crystal; symmetry; functional; result
I6 Pt1 Tl2; #14; HSE06; theoretical band gap 1.26 eV
Fe1 Ge1 Mg1; #129; r²SCAN; net magnetization 0.84 μ_B/atom
Ag1 Co1 F6 Li1; #102; r2SCANh; net magnetization 0.00 μ_B/atom
Gd1 Sc1 Si2; #31; PBE; "shear modulus G 66 GPa; elastic modulus 160 GPa"
Co1 Li3 O4; #31; r2SCAN+U; "volumetric mass density 2.92 g/cc; energy relative to competing phases 151 meV/atom"
ramsdellite MnO2; #62; r²SCAN; "largest altermagnetic splitting between spin-up and spin-down bands 0.22 eV; average altermagnetic spin splitting 0.021 eV; energy of the lowest non-altermagnetic order relative to the lowest altermagnetic order 0.9 meV per magnetic atom"
Au2ICl; I41md; rev-vdW-DF2; "volumetric mass density 7.82 g/cc; energy relative to competing phases 26 meV/atom"
Ag1 F6 Ru1; #132; r2SCAN+rVV10; "site magnetic moment (max.) 1.60 μ_B; magnetisation μ0M 0.00 T; lowest energy among non-FM spin configurations, referenced to FM -1 meV per magnetic atom"
rock-salt LuS; -; r²SCAN; theoretical band gap 0.00 eV
Ge5 Pt2 Y3; #63; r²SCAN; volume 20.3 A^3/atom
Ca1 O6 Si2 V1; #15; r²SCAN; net magnetization 0.00 μ_B/atom
Cu1 Ga1 O3; #148; r²SCAN; E_form -1.28 eV/atom